DFT results

compound & space group & system & theory & volume [Å³/atom] \\
\hline
Mo₆NiS₈ & #148 & under an applied pressure of 4 GPa & PET-OMat-S (machine-learned potential) & 17.0 \\
BST50 & #225 & under uniaxial strain of +1.5% in the [111] direction & DFT (PBEsol) & 12.3 \\